Calculations on hexagonal Hf2ZrB6 (space group P6/mmm) with r²SCAN yield a modulus of rigidity of 249 GPa, a modulus of elasticity of 561 GPa, a Poisson's ratio of 0.13, a ρ of 9.45 g cm⁻³, a K of 251 GPa and a universal anisotropy of 0.14.